Calculated properties

formula & system & method & remark & result \\
\hline
an extra Cl atom in amorphous W2C & in one cell, at the most stable site, with nearby atoms W 2.36, W 2.36, W 2.44, W 2.50, C 2.63, W 2.88 Å away, without zero-point energy & PBEsol on rescaled r2SCAN geometries & not checked against measurements; a site's energy may be too low, if the glass itself settled; a most stable site has a host atom moved to another place, and a lower one may have been missed; a learned potential made the glass & lowest site solution energy per atom referenced to gaseous Cl$_2$ 1.00 eV \\
additional Cl atom in a-Ti$_{42}$C$_{17}$N$_{41}$ & in one cell, at the most stable site, with nearby atoms Ti 2.38, Ti 2.42, N 2.64, Ti 2.98 Å away, without zero-point energy & r²SCAN & not checked against measurements; a learned potential made the glass & lowest site solution energy per atom referenced to gaseous Cl$_2$ -1.67 eV \\
additional Cl atom in a-Ir$_{45}$Ta$_{55}$ & in one cell, at the most stable site, with nearby atoms Ta 2.47, Ta 2.53, Ta 2.55, Ir 2.65, Ta 2.70 Å away, without zero-point energy & PBEsol on rescaled r2SCAN geometries & not checked against measurements; a most stable site has a host atom moved to another place, and a lower one may have been missed; a learned potential made the glass & lowest site solution energy per atom referenced to gaseous Cl$_2$ 0.74 eV \\
additional C atom in a-Ti$_{42}$C$_{17}$N$_{41}$ & not ZPE-corrected, mean across cells & PBEsol on rescaled r2SCAN geometries & not checked against measurements; the glass itself settled at a site, which makes this unsure; a most stable site has a host atom moved to another place, and a lower one may have been missed; a learned potential made the glass & E$_s$ at the most stable site per atom (diamond reference) 0.28 eV \\
an extra N atom in amorphous Ti35Si22N43 & in one cell, at the most stable site, with nearby atoms Si 1.75, Si 1.76, Si 1.77, Ti 2.26 Å away, without zero-point energy & r²SCAN & not checked against measurements; a most stable site has a host atom moved to another place, and a lower one may have been missed; a learned potential made the glass & lowest site solution energy per atom referenced to gaseous N$_2$ -2.00 eV \\
an extra C atom in amorphous Ti35Al15N50 & mean over cells, without zero-point energy & r²SCAN & not checked against measurements; a most stable site has a host atom moved to another place, and a lower one may have been missed; a site's energy may be too low, if the glass itself settled; the glass itself settled at a site, which makes this unsure; a learned potential made the glass & E$_s$ at the most stable site per atom (diamond reference) -0.65 eV \\
an extra Cl atom in amorphous Ta4N5 & mean over cells, without zero-point energy & RPBE on rescaled r2SCAN geometries & not checked against measurements; a most stable site has a host atom moved to another place, and a lower one may have been missed; a cell of the glass isn't fully settled; a learned potential made the glass & lowest site solution energy per atom referenced to gaseous Cl$_2$ -0.52 eV \\
additional C atom in a-Mo$_2$C & single cell, lowest-energy configuration, local environment Mo (2.06, 2.09, 2.11, 2.13, 2.13, 2.23 Å), no ZPE & RPBE on rescaled r2SCAN geometries & not checked against measurements; a learned potential made the glass & E$_s$ at the most stable site per atom (diamond reference) -0.53 eV \\
additional C atom in a-Ru$_{37}$Ta$_{37}$N$_{26}$ & in one cell, at the most stable site, with nearby atoms Ru 2.08, Ta 2.08, Ru 2.10, Ru 2.11, Ta 2.24, Ta 2.28 Å away, without zero-point energy & PBEsol on rescaled r2SCAN geometries & not checked against measurements; a cell of the glass isn't fully settled; a learned potential made the glass & E$_s$ at the most stable site per atom (diamond reference) -0.68 eV \\
additional S atom in a-Ti$_{35}$Al$_{15}$N$_{50}$ & not ZPE-corrected, mean across cells & RPBE on rescaled r2SCAN geometries & not checked against measurements; a site's energy may be too low, if the glass itself settled; a most stable site has a host atom moved to another place, and a lower one may have been missed; the glass itself settled at a site, which makes this unsure; a learned potential made the glass & energy of solution per solute atom at the most favorable site with respect to gas-phase triplet S$_2$ -2.08 eV \\
an extra He atom in amorphous W2N & in one cell, at the most stable site, with nearby atoms N 2.20, W 2.22, N 2.23, N 2.24, W 2.40, N 2.46, N 2.50, W 2.77 Å away, without zero-point energy & RPBE on rescaled r2SCAN geometries & not checked against measurements; a learned potential made the glass & E$_s$ at the lowest-energy site per atom, relative to gas-phase He 1.40 eV \\
additional Ar atom in a-Ta$_{36}$Si$_{14}$N$_{50}$ & in one cell, at the most stable site, with nearby atoms N 2.59, N 2.64, N 2.68, N 2.70, Ta 2.85, Si 2.87, N 2.88, N 2.90, Ta 2.93, N 2.95, Si 2.97, Ta 3.12, Ta 3.16, Ta 3.41 Å away, without zero-point energy & r²SCAN & not checked against measurements; the glass itself settled at a site, which makes this unsure; a learned potential made the glass & E$_s$ at the lowest-energy site per atom, relative to gas-phase Ar 2.92 eV \\
additional C atom in a-Ta$_2$N & in one cell, at the most stable site, with nearby atoms Ta 2.18, Ta 2.21, Ta 2.29, Ta 2.41, Ta 2.43, Ta 2.53, Ta 2.73 Å away, without zero-point energy & PBEsol on rescaled r2SCAN geometries & not checked against measurements; a most stable site has a host atom moved to another place, and a lower one may have been missed; a learned potential made the glass & E$_s$ at the most stable site per atom (diamond reference) -1.26 eV \\
additional B atom in a-TaN & single cell, lowest-energy configuration, local environment Ta (2.18, 2.21, 2.21, 2.25, 2.30, 2.37 Å), no ZPE & PBEsol on rescaled r2SCAN geometries & not checked against measurements; a most stable site has a host atom moved to another place, and a lower one may have been missed; a learned potential made the glass & E$_s$ at the most stable site per atom (α-rhombohedral B reference) -0.63 eV \\
additional Cl atom in a-W$_4$N & in one cell, at the most stable site, with nearby atoms W 2.39, W 2.43, W 2.53, W 2.54, W 2.55, W 2.61, W 2.95 Å away, without zero-point energy & RPBE on rescaled r2SCAN geometries & not checked against measurements; a most stable site has a host atom moved to another place, and a lower one may have been missed; a learned potential made the glass & lowest site solution energy per atom referenced to gaseous Cl$_2$ 1.37 eV \\
additional He atom in a-MoN & in one cell, at the most stable site, with nearby atoms N 2.13, N 2.22, N 2.23, Mo 2.28, N 2.28, Mo 2.68, Mo 2.73, Mo 2.85, Mo 2.88 Å away, without zero-point energy & r²SCAN & not checked against measurements; a learned potential made the glass & E$_s$ at the lowest-energy site per atom, relative to gas-phase He 1.11 eV \\
additional O atom in a-Ni$_{55}$W$_{45}$ & in one cell, at the most stable site, with nearby atoms W 2.07, W 2.07, Ni 2.09, W 2.09, W 2.23 Å away, without zero-point energy & PBEsol on rescaled r2SCAN geometries & not checked against measurements; the glass itself settled at a site, which makes this unsure; a most stable site has a host atom moved to another place, and a lower one may have been missed; a learned potential made the glass & energy of solution per solute atom at the most favorable site with respect to gas-phase triplet O$_2$ -2.22 eV \\
additional H atom in a-Ti$_{47}$N$_{33}$O$_{20}$ & not ZPE-corrected, mean across cells & RPBE on rescaled r2SCAN geometries & not checked against measurements; a learned potential made the glass & lowest site solution energy per atom referenced to gaseous H$_2$ -0.31 eV \\
an extra Cl atom in amorphous Ti35Al15N50 & in one cell, at the most stable site, with nearby atoms Ti 2.39, Ti 2.47, Ti 2.52, Al 2.71, N 2.72, Ti 2.90, Ti 2.95 Å away, without zero-point energy & PBEsol on rescaled r2SCAN geometries & not checked against measurements; a most stable site has a host atom moved to another place, and a lower one may have been missed; a learned potential made the glass & lowest site solution energy per atom referenced to gaseous Cl$_2$ -1.41 eV \\
additional Br atom in a-Ta$_{36}$Si$_{14}$N$_{50}$ & not ZPE-corrected, mean across cells & RPBE on rescaled r2SCAN geometries & not checked against measurements; a most stable site has a host atom moved to another place, and a lower one may have been missed; the glass itself settled at a site, which makes this unsure; a learned potential made the glass & lowest site solution energy per atom referenced to gaseous Br$_2$ 0.57 eV \\
an extra F atom in amorphous Ti42C17N41 & in one cell, at the most stable site, with nearby atoms Ti 1.96, Ti 2.03, N 2.52 Å away, without zero-point energy & RPBE on rescaled r2SCAN geometries & not checked against measurements; a learned potential made the glass & lowest site solution energy per atom referenced to gaseous F$_2$ -3.80 eV \\